Simulation summary

monoclinic La2InAlO6 in P21/c; r2SCAN + spin-orbit coupling; SOC-induced valence-band spin splitting: 0.00 meV; spin-splitting coefficient αVB: 0.00 eV Å; conduction-band spin splitting: 0.00 meV; SOC-induced spin-splitting parameter α (conduction band): 0.00 eV Å
trigonal CsLu(SeO4)2 in P-3; r2SCAN + spin-orbit coupling; SOC-induced valence-band spin splitting: 0.00 meV; spin-splitting coefficient αVB: 0.00 eV Å; conduction-band spin splitting: 0.00 meV; SOC-induced spin-splitting parameter α (conduction band): 0.00 eV Å
hexagonal Cs4KNaSb2 in P-6m2; r2SCAN + spin-orbit coupling; SOC-induced valence-band spin splitting: 16 meV; spin-splitting coefficient αVB: 0.19 eV Å; conduction-band spin splitting: 0.00 meV
hexagonal indium(III) formate in P63; r2SCAN + spin-orbit coupling; SOC-induced valence-band spin splitting: 0.00 meV; conduction-band spin splitting: 0.00 meV
sillenite bismuth silicon oxide; r2SCAN + spin-orbit coupling; SOC-induced valence-band spin splitting: 6 meV; conduction-band spin splitting: 400 meV
triclinic NbSeSBr2 in P-1; r2SCAN + spin-orbit coupling; SOC-induced valence-band spin splitting: 0.00 meV; spin-splitting coefficient αVB: 0.00 eV Å; conduction-band spin splitting: 0.00 meV; SOC-induced spin-splitting parameter α (conduction band): 0.00 eV Å
triclinic C2H6N8O4 in P-1; r2SCAN + spin-orbit coupling; SOC-induced valence-band spin splitting: 0.00 meV; spin-splitting coefficient αVB: 0.00 eV Å; conduction-band spin splitting: 0.00 meV; SOC-induced spin-splitting parameter α (conduction band): 0.00 eV Å
C12H11N2O8V in P21/m; r2SCAN + spin-orbit coupling; SOC-induced valence-band spin splitting: 0.00 meV; spin-splitting coefficient αVB: 0.00 eV Å; conduction-band spin splitting: 0.00 meV; SOC-induced spin-splitting parameter α (conduction band): 0.00 eV Å
monoclinic K4V2O5S2 in C2/m; r2SCAN + spin-orbit coupling; SOC-induced valence-band spin splitting: 0.00 meV; spin-splitting coefficient αVB: 0.00 eV Å; conduction-band spin splitting: 0.00 meV; SOC-induced spin-splitting parameter α (conduction band): 0.00 eV Å
Cu10Zn2Sb4S13 in I-42m; r2SCAN + spin-orbit coupling; SOC-induced valence-band spin splitting: 0.00 meV; conduction-band spin splitting: 2 meV
monoclinic SrCaSn in P21/m; r2SCAN + spin-orbit coupling; SOC-induced valence-band spin splitting: 0.00 meV; spin-splitting coefficient αVB: 0.00 eV Å; conduction-band spin splitting: 0.00 meV; SOC-induced spin-splitting parameter α (conduction band): 0.00 eV Å
rhombohedral Na3Ag3ZnCl8 in R-3m; r2SCAN + spin-orbit coupling; SOC-induced valence-band spin splitting: 0.00 meV; spin-splitting coefficient αVB: 0.00 eV Å; conduction-band spin splitting: 0.00 meV; SOC-induced spin-splitting parameter α (conduction band): 0.00 eV Å
rhombohedral TlAgIn2Cl8 in R-3; r2SCAN + spin-orbit coupling; SOC-induced valence-band spin splitting: 0.00 meV; spin-splitting coefficient αVB: 0.00 eV Å; conduction-band spin splitting: 0.00 meV; SOC-induced spin-splitting parameter α (conduction band): 0.00 eV Å
rhombohedral KMg2Cd2As3 in R-3m; r2SCAN + spin-orbit coupling; SOC-induced valence-band spin splitting: 0.00 meV; spin-splitting coefficient αVB: 0.00 eV Å; conduction-band spin splitting: 0.00 meV; SOC-induced spin-splitting parameter α (conduction band): 0.00 eV Å
orthorhombic Ca4Bi6O13 in Amm2; r2SCAN + spin-orbit coupling; SOC-induced valence-band spin splitting: 0.00 meV; spin-splitting coefficient αVB: 0.09 eV Å; conduction-band spin splitting: 31 meV; SOC-induced spin-splitting parameter α (conduction band): 0.86 eV Å
trigonal Cs3RbCr2O8 in P-3m1; r2SCAN + spin-orbit coupling; SOC-induced valence-band spin splitting: 0.00 meV; spin-splitting coefficient αVB: 0.00 eV Å; conduction-band spin splitting: 0.00 meV; SOC-induced spin-splitting parameter α (conduction band): 0.00 eV Å
orthorhombic K2PtO2 in Cmc21; r2SCAN + spin-orbit coupling; SOC-induced valence-band spin splitting: 19 meV; conduction-band spin splitting: 27 meV
orthorhombic ScSbTe in Pnma; r2SCAN + spin-orbit coupling; SOC-induced valence-band spin splitting: 0.00 meV; spin-splitting coefficient αVB: 0.00 eV Å; conduction-band spin splitting: 0.00 meV; SOC-induced spin-splitting parameter α (conduction band): 0.00 eV Å
rhombohedral Ba2SrTeO6 in R-3; r2SCAN + spin-orbit coupling; SOC-induced valence-band spin splitting: 0.00 meV; spin-splitting coefficient αVB: 0.00 eV Å; conduction-band spin splitting: 0.00 meV; SOC-induced spin-splitting parameter α (conduction band): 0.00 eV Å
K5ReO6 in C2/m; r2SCAN + spin-orbit coupling; SOC-induced valence-band spin splitting: 0.00 meV; spin-splitting coefficient αVB: 0.00 eV Å; conduction-band spin splitting: 0.00 meV; SOC-induced spin-splitting parameter α (conduction band): 0.00 eV Å
monoclinic C13H18N2O in P21; r2SCAN + spin-orbit coupling; SOC-induced valence-band spin splitting: 0.00 meV; conduction-band spin splitting: 0.00 meV
triclinic C13H10ClNO in P-1; r2SCAN + spin-orbit coupling; SOC-induced valence-band spin splitting: 0.00 meV; spin-splitting coefficient αVB: 0.00 eV Å; conduction-band spin splitting: 0.00 meV; SOC-induced spin-splitting parameter α (conduction band): 0.00 eV Å
KGaP2S7 in C2; r2SCAN + spin-orbit coupling; SOC-induced valence-band spin splitting: 8 meV; conduction-band spin splitting: 0.00 meV
Ge3SiO8 in P3221; r2SCAN + spin-orbit coupling; SOC-induced valence-band spin splitting: 0.00 meV; conduction-band spin splitting: 0.00 meV